Simulation summary

elementary step MoF5* → MoF4* + F* on the Si-terminated (110) surface of Mo3Si at a preadsorbed Si coverage of 8.9 nm⁻², periodic surface cell of 1.35 square nanometres | rev-vdW-DF2 | d(Mo–F) at the transition state for the bond being cleaved: 2.97 Å | magnitude of the imaginary frequency at the transition state in the rigid-slab approximation: 74 1/cm | total net Bader charge of the adsorbed species in the TS geometry: -1.63 e | ΔZPE‡ (forward): -0.01 eV
decomposition of MoF6* to MoF5* + F* over silicon-terminated tetragonal MoSi2(112) with preadsorbed chlorine (6.5 atoms/nm²), periodic surface cell of 1.24 square nanometres | rev-vdW-DF2 (remark: the surface itself rearranges; the layer rearranges into a higher form than its reference, and a lower one may exist; may include a further rebuilding of the surface) | d(Mo–F) at the transition state for the bond being cleaved: 2.91 Å | magnitude of the imaginary frequency at the transition state in the rigid-slab approximation: 40 1/cm | total net Bader charge of the adsorbed species in the TS geometry: -1.05 e | ΔZPE‡ (forward): 0.00 eV
bond-breaking step MoF6* → MoF5* + F* on silicon-precovered molybdenum (321), 5.4 Si nm⁻², periodic surface cell of 1.11 square nanometres | rev-vdW-DF2 (remark: further bonds break past the saddle) | d(Mo–F) at the transition state for the bond being cleaved: 2.58 Å | magnitude of the imaginary frequency at the transition state in the rigid-slab approximation: 78 1/cm | total net Bader charge of the adsorbed species in the TS geometry: -1.66 e | ΔZPE‡ (forward): 0.00 eV